When K2P2O5F2 (C2/c, no. 15) is calculated with DFT (PBEsol), the calculated widest DOS gap near the Fermi level EF is 5.155 eV and the calculated energy of the lowest unoccupied state relative to the highest occupied state is 5.155 eV.